Simulation summary

crystal  case  method  potential energy gained by the system at time 64.91 fs [eV]  potential energy gained by the system at time 74.87 fs [eV]  potential energy gained by the system at time 124.79 fs [eV]
H-passivated Si(111) (one H per top-layer Si) after substitution of I for H at 5.2 nm⁻²  recoil ejection of SiI from the surface, 1.15 nm² cell, 0 K, one simulation of a 29.17 eV kick along the outward normal to the whole SiI unit, which is anchored by 3 Si-Si bonds and whose Si sits 2.45 Å below the top atom  r²SCAN molecular dynamics  7.52  8.31  9.16